formula	symmetry	case	method	remark	result
indium zinc oxide (amorphous, 1 In per 2 Zn)	-	O atom (bonded to 2 In and 2 Zn; 3.45 Å from the defect) at interstitial H (charge +1; as a hydroxyl; nearest metals Zn at 2.2 Å, Zn at 2.5 Å, In at 2.6 Å, In at 2.6 Å and In at 2.8 Å)	HSE06 on r²SCAN geometries	such values missed their lab check; a learned potential made the glass	¹⁷O NMR quadrupolar coupling parameter C_Q 2.95 MHz
freestanding (111)-oriented cubic fluorite CeO2 (Fm-3m) film 5 cation layers thick	-	O adatoms bound as peroxide, 2 per 51 Å² on each surface	one-shot HSE06 on r²SCAN+rVV10 orbitals and geometries	not checked against measurements	surface energy (mean of both faces, relative to the crystal and free O2 at 0 K) 1.14 J/m^2; energy referenced to bulk c-fluorite (Fm-3m) and free O2 at 0 K 362.7 meV per cation; peroxide formation energy per added O, referenced to the clean slab and O2 (negative = exothermic) 0.535 eV; ionisation potential shift relative to the clean slab (measured from the bulk valence band maximum, averaged over the two faces) 0.81 eV
electron-impact cracking of AsH2(NiPr2) gas to AsH(NiPr2)⁺ + H + 2e⁻	-	-	ωB97M-V//ωB97X-D3(BJ)	not checked against measurements	thermodynamic threshold energy at 0 K 9.21 eV
beta-Si3N4	P63/m	Hf on Si's site next to interstitial O, in its lowest form at each charge	HSE06	not checked against measurements	lowest eigenvalue of the elastic dipole tensor in charge state 0 (positive for lattice expansion) 16.6 eV; intermediate eigenvalue of the elastic dipole tensor in charge state 0 (positive for lattice expansion) 22.7 eV; elastic dipole tensor, max. principal value (q = 0, > 0 for expansion) 29.5 eV
indium gallium oxide (amorphous, 1 In per 5 Ga)	-	O atom (bonded to 1 In and 2 Ga; 3.50 Å from the defect) at interstitial H (charge -1; as H on metal; nearest metals Ga at 1.5 Å, Ga at 3.0 Å, Ga at 3.0 Å, Ga at 3.2 Å and Ga at 3.3 Å)	r²SCAN	not checked against measurements; a learned potential made the glass; usually not the lowest form at this charge; without the cell's charged background, about 0.2 eV higher per unit of positive charge; with the core hole its sign may differ	initial-state oxygen 1s core-electron binding energy minus its mean value in the film without defects 0.35 eV; change in the atom's initial-state O 1s binding energy on introducing the defect 0.06 eV
unmodified iridium (111)	-	ordered monolayer of the alkyne C12H5F17 (R-C≡CH → RCC* + ½ H2, R = 1H,1H,2H,2H-perfluorodecyl), 3.14 molecules/nm², 2 per cell	optB88-vdW on rev-vdW-DF2 geometries	not checked against measurements; noisy by about 0.05 eV	work function of the unfunctionalized surface 5.78 eV
MoOCl3 adsorbed on the Mo(110) surface precovered with 14.3 × 10^14 Al atoms/cm²	-	slab area 1.12 × 10⁻¹⁴ cm² per cell	rev-vdW-DF2	it may split as it lands	shortest Mo-Al distance (adsorbate Mo, surface Al) 2.57 Å; shortest Cl-Al distance (adsorbate Cl, surface Al) 2.29 Å; shortest O-Al distance (adsorbate O, surface Al) 1.80 Å; r_max(Mo–Cl), adsorbate-internal bonds 2.51 Å; adsorbate Mo–O bond length 1.85 Å
wurtzite GaN	-	Ge–vacancy complex (GeGa–VGa), total magnetic moment 2 μB for q = 0 and 1 μB for q = -1	r²SCAN	-	ΔQ (0/-1) 1.33 amu^½ Å; largest shift in atomic position between the relaxed 0 and -1 charge states 0.09 Å
(111) surface of CaF2	-	reaction Ca* + 2 F* + 2 HBr(g) → Ca vacancy + CaBr2(g) + 2 HF(g) at a top Ca atom (originally bonded to 7 F), periodic surface cell, 1.52 nm² in area	HSE06-D3(BJ)//r²SCAN+rVV10	r2SCAN+rVV10 missed its lab check on which materials etch	ΔE_overall per atom removed 5.62 eV
(-111) facet of monoclinic HfO2 hydroxylated to 2.3 terminal and 2.3 bridging OH sites per nm²	-	band of the Si-O stretch of O bonded to Hf and Si (one mode per cell) at the reacting site after the step O-H* + SiCl4 → O-SiCl3* + HCl, computational cell 1.3 nm² in area	r²SCAN+rVV10	not checked against measurements; the product may have lower forms	integrated IR absorption intensity per cell, polarised along the surface normal 72 km/mol
uncovered (111) face of In2O3 in its bixbyite form	-	surface O atom (bonded to 3 In, and to Si of the adsorbate; 0.2 Å above the adsorbate-free surface's top heavy atom) beside reacted SiF4 (split into F3Si (on O) and F (on In)), adsorbate coverage of 0.56 per nm²	PBEsol ΔSCF on r²SCAN+rVV10 geometries	its lab check passed, but had no case like this; other products may be lower	O 1s BE (vs. E_vac of the adsorbate-free surface, one-point calibration to experiment) 536.80 eV; O 1s CLS relative to the substrate component 1.69 eV
reaction Ti(CH3CH(CH3)O)4* → Ti(CH3CH(CH3)O)3(CH3C(CH3)O)* + H* on Si-terminated C54-TiSi2(111) precovered with 17.6 Ti per nm²	-	slab area 1.82 × 10⁻¹⁴ cm² per cell	harmonic transition-state theory on rev-vdW-DF2	this method missed its lab check on clean surfaces' barriers; the surface itself rearranges; only an estimate, as no saddle converged; may be too fast, as any rise to the separated fragments isn't counted	log10 γ at 300 °C, γ = reaction probability per gas-surface collision 0.0
ferroelectric Pca2_1 ZrO2(111) film sandwiched between Ru(0001) electrodes under short-circuit conditions	-	6 cation planes thick, hcp Ru strained to fit the film, abrupt single-domain model, polarization counted from cubic fluorite, with 1/2 O removed and 1/2 N added for each outermost cation at its top interface, at the bottom electrode	TASK on r²SCAN+rVV10 geometries	the same calculation in r2SCAN+rVV10 missed its lab check; includes any change in the interface's bonding	ΔΦB for electrons (P away from electrode − P toward electrode) -0.29 eV
interstitial H near the HfO2/GaAs(110) interface	-	0.0 Å into the GaAs from interface 2, the lower (110) face of GaAs against HfO2, bonded to 1 H at charge +1, bonded to 1 Hf at charge -1	HSE06	one site in one model; one charge is only metastable; the defect moves or rebonds away from this site; this method missed its lab check	thermodynamic charge-state transition energy (+1/0) from the valence band top of GaAs 1.27 eV; distance below the GaAs CBM of the Fermi level at which charge states +1 and 0 have equal formation energy -0.02 eV; thermodynamic transition level ε(+1/0) relative to the valence band maximum of amorphous HfO2 4.36 eV; EC − Et (+1/0, a-HfO2) 1.19 eV
CHCHNH(ads) → CHCHN(ads) + H(ads) on Al-terminated Ni2Al3(10-11)	-	-	RPBE//rev-vdW-DF2	not checked against measurements	reaction energy relative to isolated adsorbed species, without coadsorbate interactions 0.31 eV
Hf1 O4 Zr1	Pc, monoclinic	Cr incorporated on the Hf sublattice (CrHf), polar orthorhombic phase, Hf and Zr in alternate (001) planes, charge -1, spin 3/2, about C1 symmetry, nucleus: O with 2 Zr at 2.08 to 2.21 Å, 1 Cr at 2.21 Å and 1 Hf at 2.24 Å, 2.21 Å from the atom with the most spin	HSE06	-	isotropic hyperfine parameter a for ¹⁷O -2.78 MHz; anisotropic part b of the ¹⁷O hyperfine interaction (A∥ = a_iso + 2b) -0.79 MHz; electric quadrupole interaction constant eQV_zz/h of O-17 -1.77 MHz; quadrupole asymmetry parameter 0.17; net unpaired spin inside the atomic Voronoi polyhedron 0.015 electrons; PAW-sphere s spin population of the atom 0.001 electrons